Simulation summary

| Compound | Space group | System | Theory | Remark | Defect formation enthalpy ΔHf [eV] |
|---|---|---|---|---|---|
| Sc₂TiRh₅B₂ (scandium titanium rhodium boride) | P4/mbm | neutral Rh-site vacancy (V_Rh), Rh-rich chemical potential, lattice site 2c, frac. coords. [0, 0.5, 0.5] | r²SCAN | - | 2.54 |
| ordered Mg₀.₅Zn₀.₅Se | Cm | neutral Zn-site vacancy (V_Zn), Wyckoff 2a, (x, y, z) = (0.75, 0, 0.25), Zn-rich chemical potentials | r2SCAN+rVV10 | - | 4.12 |
| PtP₂O₇ | P2₁/c | neutral P-site vacancy (V_P), in the phosphorus-rich limit, 4e position at fractional coordinates 0.07, 0.18, 0.32 | r²SCAN | - | 11.07 |
| Ti₃MoN₄ (titanium molybdenum nitride) | Pm3̄m | neutral Mo-site vacancy (V_Mo), Mo-rich chemical potentials | r²SCAN | Another defect let the crystal relax to a form that is 8 meV per atom lower, so the crystal may be unstable, though in a metal so small a gain may come from the sampling of k-points | -1.15 |